Simulation summary

dissociative electron attachment to gas-phase AsH₂(NH₂) forming NH₂⁻ and AsH₂ / CCSD(T)//ωB97X-D3(BJ) (remark: not checked against measurements) / thermochemical threshold energy at 0 K: 1.96 eV
amorphous Ga-Zn-O with Ga:Zn = 2:1, O atom (bonded to 2 Ga and 1 Zn at 1.84 to 1.98 Å), non-defective cell, melt-quench realization 2 / LAK on r2SCAN geometries (remark: such values missed their lab check; a learned potential made the glass) / quadrupole coupling C_Q of ¹⁷O: 5.46 MHz
deprotonation of aqueous [Cr(NH₃)(H₂O)₅]³⁺ to give [Cr(NH₃)(OH)(H₂O)₄]²⁺ and H⁺ / ωB97M-V/SMD//B3LYP-D4 with no outer waters and a literature proton hydration energy (remark: this method missed its lab check; the method's mean absolute error on like measurements is 4.1 log units) / pKa at 25 °C: -4.4 / standard Gibbs energy of reaction at 25 °C: -25.3 kJ/mol
HCl-induced splitting of TiF₃-OTi(OH)₃ (TiO₂ model cluster) at its Ti–O bond under aqueous conditions, via initial addition of the incoming ligand to the metal, 1 M etchant as a preformed complex, 3 added explicit waters / ωB97M-V/C-PCM//B3LYP-D4 (remark: this method missed its lab check; includes the metal's uptake of water; the metal may hold too few waters; forms with a further bridge, which can be much lower, were left out) / Gibbs energy of the reactant complex relative to the separated reactants (25 °C): -19.9 kJ/mol / Gibbs energy of the first transition state relative to the separated reactants (Ti-Cl forms, 25 °C): -13.8 kJ/mol / Gibbs energy of the first intermediate relative to the separated reactants (with the bond whole and a new group other than water on the metal, 25 °C): -38.1 kJ/mol / Gibbs energy of the second transition state relative to the separated reactants (H transfer, 25 °C): -15.5 kJ/mol / Gibbs energy of the second intermediate relative to the separated reactants (with the bond whole and a new group other than water on the metal, 25 °C): -30.6 kJ/mol / Gibbs energy of the third transition state relative to the separated reactants (Ti-O breaks, 25 °C): 19.7 kJ/mol
(Mg, Zr)-codoped w-AlN with Mg on 16.7% and Zr on 16.7% of cation sites, (0001) layer biaxially strained by +3%, one Al₃₂Mg₈Zr₈N₄₈ quasirandom cell, no configurational averaging / r2SCAN meta-GGA (remark: not checked against measurements) / static permittivity perpendicular to c (at fixed strain): 9.96 / static permittivity along c (at fixed strain): 15.18
HF-mediated Si–N bond breaking with H₃O⁺ participation in the SiF₃-NH₂ cluster model of SiN_x in aqueous media, reactants plus 3 explicit H2O, preformed etchant complex conc. 1 M, associative mechanism / B3LYP-D4/C-PCM (remark: this method missed its lab check; ωB97M-V's Si-N barriers are far below those from measured etch rates) / Gibbs energy rise at 25 °C (between the two points that set ωB97M-V's barrier): 79.4 kJ/mol
Cl_Se point defect in suspended monolayer InSe / rev-vdW-DF2 (remark: a shallow level, mostly set by the cell's size; depends on the cell's size; such values missed their lab check) / transition level above valence band (+1/0): 1.09 eV / transition level below conduction band (+1/0): 0.37 eV / transition level relative to the vacuum level (+1/0): -5.07 eV
silanol-terminated SiO₂ (α-cristobalite, (101) face) with 4.9 single ≡Si–OH sites per nm², Ga atom (in C2H6GaO3; bonded to 2 C, and to 2 O of the surface) of the adsorbed product of the step O-GaMe2* + O3 → O-GaMe(CH2-OOOH)* (earlier: GaMe3 binds at O-H and loses Me as CH4), θ = 0.61 nm⁻² / r2SCAN on r2SCAN+rVV10 geometries (remark: the product may have lower forms) / Bader charge of Ga (ground state): 1.49 e / Bader charge of Ga (with the core hole, counting its charge): 1.80 e / adsorbate's gain of Bader electrons with the core hole (which overstates the charge transfer): 0.21
two-atom system of uncharged Sc and Mo in free space, lowest-energy state found, zero impact parameter, as a function of c.m. collision energy / scalar-relativistic MP2 (remark: not checked against measurements; less sure, as one determinant describes the pair poorly; far from CCSD(T), as second order isn't enough) / distance of closest approach (at 1 eV): 1.630 Å
Zr5Sn3S [P63/mcm], r2SCAN structure / r2SCAN meta-GGA / product ρλ of resistivity and mean free path (constant mean free path, along a): 43.1 ×10⁻¹⁶ Ω m² / product ρλ of resistivity and mean free path (constant mean free path, along c): 18.6 ×10⁻¹⁶ Ω m² / product ρλ of resistivity and mean free path (constant mean free path, from the conductivity's mean over directions): 30.0 ×10⁻¹⁶ Ω m²
dissociation of an isolated SiCl₂(C₂H₄) molecule into SiCl(C₂H₄) and Cl⁻ upon capture of a free electron / ωB97M-V//ωB97X-D3(BJ) (remark: not checked against measurements) / thermochemical threshold energy at 0 K: 0.96 eV
the gas-phase reaction SbCl2(NCO) → SbCl2 + NCO / PBE0-D3(BJ) / Sb-N distance to the leaving ligand in the reactant: 2.011 Å / total Wiberg-Mayer bond order to the leaving ligand: 0.76 / relaxed force constant of the bond that breaks: 258 N/m / Bader charge on the leaving ligand in the reactant: -0.60 e / electronic dissociation energy to unrelaxed fragments: 334 kJ/mol
CH₃OH adsorbate on the aluminum-terminated (001) face of θ-CuAl₂ / detailed balance with unit sticking on rev-vdW-DF2 (remark: this method missed its lab check on binding energies) / log10 of the desorption rate constant in s⁻¹ (200 °C): 8.3 / log10 of the desorption rate constant in s⁻¹ (300 °C): 9.7 / log10 of the desorption rate constant in s⁻¹ (400 °C): 10.6
amorphous In-Ga-O with In:Ga = 1:5, O atom (bonded to 2 In and 2 Ga; 2.78 Å from the defect) at an O vacancy (charge +2; the missing O was bonded to 1 In and 2 Ga; nearest metals Ga at 2.0 Å, In at 2.4 Å, Ga at 2.5 Å, Ga at 3.4 Å and Ga at 3.7 Å) / r2SCAN meta-GGA (remark: such values missed their lab check; a learned potential made the glass; the structure isn't a minimum in HSE06; includes a lasting rearrangement of the glass) / quadrupole coupling C_Q of ¹⁷O: -3.17 MHz / field-gradient asymmetry η: 0.80
alpha-Al2O3 [R-3c], Pb on Al's site, charge +1, no free-carrier scattering, 1e20 defects/cm³ / HSE06 (partly with r2SCAN force constants) + T-matrix and Boltzmann transport (remark: the same calculation in r2SCAN missed its lab check on dopants that give free carriers; the defect's scattering is probably a little low; may not be converged in the phonon mesh) / lattice thermal conductivity at 300 K (perpendicular to c): 24.3 W/(m K) / lattice thermal conductivity at 300 K (along c): 25.4 W/(m K)
Zr₄Al₃ [P6/mmm], V_Zr / PBEsol + transition-state theory with r2SCAN vibrations (remark: the same calculation in r2SCAN missed its lab check on diffusion in compounds; a lower path may exist) / log10 of the defect's own diffusion coefficient in cm²/s at 300 °C (in the basal plane): -25.9